Computed values

Task: estimate the LDA (VWN) result for LaIrSbO6 (P312).
Answer: density of states within about 0.2 eV of the Fermi level 0.629 states/eV per atom, spin polarisation near the Fermi level -60.84 % and largest spin moment on one atom 0.493 μB

Q: What does DFT-r2SCAN give for alpha-TiPd (uniaxial strain ∥ [001]: +1%, transverse dimensions constant)?
A: The density of states within about 0.2 eV of the Fermi level is 1.031 states/eV per atom, the mean Fermi velocity is 3.256 10⁵ m/s, the energy relative to the unstrained cell is 1.151 meV/atom and the uniaxial stress, positive in tension is 2.467 GPa.

Task: estimate the LDA (VWN) result for HfTa4C3N (Cm).
Answer: density of states within about 0.2 eV of the Fermi level 0.435 states/eV per atom

Task: estimate the AM05 result for LuGe3 (Cmcm).
Answer: density of states within about 0.2 eV of the Fermi level 0.309 states/eV per atom

Q: What does MS1 give for TiAu4 (I4/m)?
A: The density of states within about 0.2 eV of the Fermi level is 0.570 states/eV per atom.

Q: What does rVV10 give for Hf3Te2 (I4/mmm) (uniaxial strain ∥ [100]: +2.25%, transverse dimensions constant)?
A: The density of states within about 0.2 eV of the Fermi level is 0.562 states/eV per atom, the energy relative to the unstrained cell is 4.902 meV/atom and the uniaxial stress, positive in tension is 2.836 GPa.

Task: estimate the SOGGA result for HgBe3S3Te (R3m).
Answer: density of states within about 0.2 eV of the Fermi level 0.212 states/eV per atom, elastic constant C11 128.6 GPa, elastic constant C12 53.14 GPa, elastic constant C13 10.83 GPa, elastic constant C33 54.00 GPa and elastic constant C44 -9.71 GPa

Task: estimate the rMS-RPBEl result for AuIn (Pnma) (+3.6% uniaxial strain along [100]).
Answer: density of states within about 0.2 eV of the Fermi level 0.310 states/eV per atom

Task: estimate the SCAN result for SrCd5Bi4 (P-3m1) (+1% [11-20] uniaxial strain).
Answer: density of states within about 0.2 eV of the Fermi level 0.246 states/eV per atom

Q: What does HSEsol give for Au4Ag3 (Immm)?
A: The density of states within about 0.2 eV of the Fermi level is 0.206 states/eV per atom.

Task: estimate the optB88-vdW result for La2CoN3 (Immm).
Answer: density of states within about 0.2 eV of the Fermi level 0.604 states/eV per atom, spin polarisation near the Fermi level -62.77 % and largest spin moment on one atom 1.240 μB

Task: estimate the DFT-PBEsol result for Ag7Ga2 (P-3m1).
Answer: density of states within about 0.2 eV of the Fermi level 0.270 states/eV per atom

Task: estimate the rVV10 result for CrFe5Tl2 (I4/mmm).
Answer: density of states within about 0.2 eV of the Fermi level 0.878 states/eV per atom, spin polarisation near the Fermi level 3.63 % and largest spin moment on one atom 2.343 μB

Task: estimate the DFT-PBEsol result for Ba2In2P2O (I4/mmm).
Answer: density of states within about 0.2 eV of the Fermi level 0.487 states/eV per atom

Q: What does DFT-PBEsol give for Cd5Se4Te (Immm)?
A: The density of states within about 0.2 eV of the Fermi level is 0.227 states/eV per atom.

Q: What does r2SCAN+rVV10 give for Ti6SiC2 (P-6)?
A: The density of states within about 0.2 eV of the Fermi level is 0.442 states/eV per atom.

Task: estimate the DFT-r2SCAN result for Hg5S3SeTe (R3m) (remark: doubtful).
Answer: density of states within about 0.2 eV of the Fermi level 0.319 states/eV per atom

Task: estimate the DFT-PBEsol result for Zn2AuAl (P4/mmm) (on the lattice of Ag2AuAl).
Answer: density of states within about 0.2 eV of the Fermi level 0.332 states/eV per atom, elastic constant C11 70.20 GPa, elastic constant C12 73.64 GPa, elastic constant C13 66.23 GPa, elastic constant C33 106.2 GPa and elastic constant C44 -3.70 GPa

Task: estimate the GAM result for In4AlN4Sb (Imm2).
Answer: density of states within about 0.2 eV of the Fermi level 0.128 states/eV per atom

Task: estimate the DFT-PBEsol result for PdMnO2 (R-3m).
Answer: density of states within about 0.2 eV of the Fermi level 0.525 states/eV per atom, mean Fermi velocity 2.576 10⁵ m/s, spin polarisation near the Fermi level -42.12 % and largest spin moment on one atom 2.134 μB

Q: What does DFT-PBEsol give for Au3Cu7 (C2/m) (-1.2% [100] uniaxial strain)?
A: The density of states within about 0.2 eV of the Fermi level is 0.282 states/eV per atom, the energy relative to the unstrained cell is 0.821 meV/atom and the uniaxial stress, positive in tension is -1.782 GPa.

Task: estimate the TPSS result for α-NbPd3 (at a pressure of 2 GPa).
Answer: density of states within about 0.2 eV of the Fermi level 0.468 states/eV per atom and mean Fermi velocity 4.575 10⁵ m/s

Task: estimate the MGGAC result for Nb2Co (P-3m1).
Answer: density of states within about 0.2 eV of the Fermi level 0.739 states/eV per atom, spin polarisation near the Fermi level 27.34 % and largest spin moment on one atom 1.593 μB

Q: What does DFT (LDA) give for TiCo7 (Fm-3m) (ε_biax = -1.5% in the (001) plane)?
A: The density of states within about 0.2 eV of the Fermi level is 1.308 states/eV per atom, the spin polarisation near the Fermi level is -29.62 %, the largest spin moment on one atom is 1.279 μB, the energy relative to the unstrained cell is 4.635 meV/atom and the mean in-plane stress, positive in tension is -4.638 GPa.

Q: What does DFT-r2SCAN give for Mg2CdY3Cu3 (Amm2) (ε_biax = -0.75% in the (001) plane)?
A: The density of states within about 0.2 eV of the Fermi level is 0.747 states/eV per atom, the energy relative to the unstrained cell is 0.888 meV/atom and the mean in-plane stress, positive in tension is -0.815 GPa.

Task: estimate the BEEF-vdW result for AgCuZn4 (C2/m) (remark: doubtful: it relaxed to a cell whose proportions differ from the given one's by over 8%).
Answer: density of states within about 0.2 eV of the Fermi level 0.239 states/eV per atom

Q: What does rVV10 give for Bi3S4 (R-3m) (ε_biax = +0.8% in the (0001) plane)?
A: The density of states within about 0.2 eV of the Fermi level is 0.357 states/eV per atom, the energy relative to the unstrained cell is 0.736 meV/atom and the mean in-plane stress, positive in tension is 0.669 GPa.

Task: estimate the AM05 result for V3Re3Sb2 (R32).
Answer: density of states within about 0.2 eV of the Fermi level 0.774 states/eV per atom

Q: What does DFT-PBEsol give for LaTlInAsSe4 (P2/m)?
A: The density of states within about 0.2 eV of the Fermi level is 0.102 states/eV per atom.

Task: estimate the DFT-r2SCAN result for Nb4Ag3 (P6/mmm).
Answer: density of states within about 0.2 eV of the Fermi level 0.897 states/eV per atom, shear modulus (Hill average) 62.70 GPa, Young's modulus (Hill average) 166.7 GPa, elastic constant C11 264.0 GPa, elastic constant C12 140.2 GPa and elastic constant C13 95.83 GPa

Task: estimate the DFT-r2SCAN result for Y3Co2Pb3 (C2/m).
Answer: density of states within about 0.2 eV of the Fermi level 0.639 states/eV per atom

Task: estimate the DFT-PBEsol result for NbPt3 (Pm-3m) (-1.5% [001] uniaxial strain).
Answer: density of states within about 0.2 eV of the Fermi level 1.330 states/eV per atom, mean Fermi velocity 2.563 10⁵ m/s, energy relative to the unstrained cell 2.321 meV/atom and uniaxial stress, positive in tension -3.193 GPa